Calculated properties

compound	system	functional	remark	log10 of the surface mass-transport diffusivity δD in cm³/s at 100 °C (along [010], stoichiometric crystal)	log10 of the surface mass-transport diffusivity δD in cm³/s at 300 °C (along [010], stoichiometric crystal)	log10 of the surface mass-transport diffusivity δD in cm³/s at 400 °C (along [010], stoichiometric crystal)
the W adatom on Si-terminated C11b WSi2(101)	ideal cut, lowest-energy termination	RPBE + transition-state theory with r2SCAN vibrations	the same calculation in r2SCAN missed its lab check on pure metals' adatoms; uses lower magnetic states in which it wasn't relaxed; this ideal face wouldn't be stable in equilibrium; may not be converged with the cell's size	-49.6	-35.5	-31.6